Simulation summary

Crystal & Space group & Theory & Result \\
\hline
SrAg$_{2}$GeS$_{4}$ & I222 & r2SCAN+rVV10 & electron density-of-states effective mass 0.28 m0; effective electron mass m$_{n}$* in the direction of lowest mass 0.19 m0; electron effective mass in the heaviest direction 0.44 m0; splitting between the lowest and next conduction bands at the conduction band minimum 1.56 eV; DOS effective mass m$_{d}$* for holes 0.48 m0; minimum eigenvalue of the hole effective-mass tensor 0.33 m0 \\
RaSrSb & I4/mmm & PBEsol & electron-phonon-coupling-weighted log-average phonon energy 6.2 meV; λ⟨ω²⟩ 15 meV² \\
AcAgSb2 & Imm2 & r2SCAN & formation enthalpy -0.8 eV per atom \\
NaLiBi$_{2}$Te$_{4}$ & R$\bar{3}$m & r2SCAN & ρ 6.32 g/cc; formation energy with respect to competing phases 8 meV/atom; energy of cohesion 2.66 eV per atom \\